DFT results

Crystal	Space group	Case	observed	Method	Remark	Net moment [μB per atom]
Sr4Mg3Ag	-	(110) film, about 11 Å thick (on the ordered crystal's own axes), with Eu for the outermost Sr	-	r2SCAN meta-GGA	-	1.03
Al2CoCu2	Fmmm	-	-	DFT (PBEsol)	-	0.07
RbHoS2	R-3m	(11-20) surface, 4.0 Å film	-	r2SCAN meta-GGA	not the ground state	1.00
MnWFeB$_{2}$	#65	-	-	DFT (PBEsol)	-	0.41
MnIrCoSi	#44	-	-	DFT (PBEsol)	-	1.25
VCr$_{3}$Pt$_{12}$	#229	-	-	SCAN+rVV10	-	0.69
Fe3Al	P63/mmc	-	Fe3Al (Fm-3m): saturation moment per atom 1.3 μB	DFT (PBEsol)	-	1.58
Rb$_{2}$RhF$_{6}$	#164	(11-20) slab, 5.9 Å film	-	DFT (PBEsol)	-	0.11
CeSbTe	-	(001) film, about 9 Å thick, with Se for the outermost Te	-	r2SCAN meta-GGA	-	0.32
Co$_{4}$Ni$_{3}$	#176	(0001) slab, 9.9 Å film	-	HSEsol	-	1.46
TaCo5	Cmmm	-	-	r2SCAN+rVV10	-	1.07
FePt$_{2}$	#141	(001) slab, 17.2 Å film	-	r2SCAN meta-GGA	-	1.37
RuCs<sub>2</sub>F<sub>2</sub>Br<sub>4</sub>	#139	-	-	r2SCAN meta-GGA	-	0.22
Y6CoBr10	P-1	(010) surface, 8.0 Å film	-	optB88-vdW	-	0.00
Sr$_{2}$NiO$_{3}$Cl	#129	(100) slab, 5.7 Å film	-	HSE06 hybrid DFT	-	0.16
CoPtCu$_{4}$	#164	(10-10) slab, 13.5 Å film	-	DFT (PBEsol)	-	0.26
double perovskite Y$_{2}$CoMnO$_{6}$	-	(010) slab, 5.6 Å film	-	DFT (PBEsol)	-	0.60
WCr	-	(001) film, about 12 Å thick, with V for the outermost W	-	r2SCAN meta-GGA	doubtful	0.40
VCo	#221	-	-	DFT-LDA	-	0.82
KFeCl$_{4}$	#14	(001) slab, 14.6 Å film	-	HSEsol	-	0.83
NpAs$_{2}$	#129	-	-	DFT-LDA	-	0.95
Ba$_{2}$UMnO$_{6}$	#225	-	-	SOGGA	-	0.50
ZrMoO$_{4}$	#65	(100) slab, 13.4 Å film	-	DFT (PBEsol)	-	0.33
ThCr2Si2-type RbCo2Se2	I4/mmm	-	-	r2SCAN+rVV10	-	0.99
CaMg2Cu4	-	(100) film, about 13 Å thick (on the ordered crystal's own axes), with Co for the outermost Cu	-	DFT (PBEsol)	-	0.22
Sc$_{3}$Co$_{2}$RhPt$_{6}$	#12	-	-	DFT (PBEsol)	-	0.30
MoFe$_{2}$Al	#225	(110) slab, 6.1 Å film	-	r2SCAN meta-GGA	not the ground state; doubtful	0.76
Y6FeSn2	P-62m	(10-10) surface, 7.0 Å film	-	r2SCAN meta-GGA	-	0.02
AuCoO$_{2}$	#166	(11-20) slab, 10.0 Å film	-	EV93	-	0.27
Pd$_{2}$NiAu	#166	(11-20) slab, 5.5 Å film	-	HSE06 hybrid DFT	doubtful: the cells may be in different spin or electronic states, so their differences needn't come from the stated change	0.40
EuCrO$_{3}$	-	slab model of the (001) surface, about 8 Å thick, with S for the outermost O	-	HSE06 hybrid DFT	-	1.80
Cr2Cu2SbS6	C2/m	-	-	r2SCAN meta-GGA	-	0.45